Calculated properties

Calculations on W2SnS3Se3 (space group Cm) with PET-OMAD-S+D3(BJ) (machine-learned potential) yield a G$_{Hill}$ of 33.20 GPa, a Hill-averaged Young's modulus of 84.08 GPa and a ν (Hill average) of 0.266. With MACE-MPA-0 (machine-learned potential), we obtain for Ba$_3$PbZr$_2$O$_9$ (space group No. 164) a G$_{Hill}$ of 71.85 GPa, a Hill-averaged Young's modulus of 182.5 GPa, an elastic stiffness constant C$_{11}$ of 225.9 GPa, an elastic stiffness constant C$_{12}$ of 83.29 GPa, an elastic stiffness constant C$_{13}$ of 87.96 GPa and an elastic stiffness constant C$_{33}$ of 221.3 GPa.